Simulation summary

| crystal | symmetry | system | theory | first-shell Fe bond distance (max.) [Å] | (010) out-of-plane strain [%] |
|---|---|---|---|---|---|
| Fe2PtNi | Cmmm | -1.5% biaxial strain in the (010) plane | PBEsol | 2.584 | 1.438 |